Simulation summary

Calculations on LaCdB5O10 in P21/c with r2SCAN yield a magnetization M of 0.00 μB/atom.
With r2SCAN, we obtain for TiO2 in Pnnm a magnetization M of 0.00 μB/atom.
Calculations on LaNiIn in Pnma with PBEsol yield a magnetization M of 0.00 μB/atom.
With r2SCAN, we obtain for TiMo3C4 in R3m a magnetization M of 0.00 μB/atom.
With r2SCAN, we obtain for Ta4C3N in P63/mmc a magnetization M of 0.00 μB/atom.
Calculations on Ta17Se3S4 in C2/m with r²SCAN+rVV10 yield a magnetization M of 0.00 μB/atom.
Calculations on Li2WO2(OH)4 in C2/m with r²SCAN+D4 yield a magnetization M of 0.00 μB/atom.
With r2SCAN, we obtain for CsDyRh4Ge4 in P4/mmm (remark: 4f moments left out) a magnetization M of 0.00 μB/atom.
With r2SCAN, we obtain for Gd2AlO3N in I4mm a magnetization M of 0.00 μB/atom.
Calculations on HgPt35S36 in Pmmm with r²SCANh yield a magnetization M of 0.00 μB/atom.
With r2SCAN, we obtain for Li31MnO8SeCl15 in P4mm (remark: the magnetic order is undecided) a magnetization M of 0.09 μB/atom.
With r2SCAN, we obtain for LuZr2TaPbC3 in P63mc a magnetization M of 0.00 μB/atom.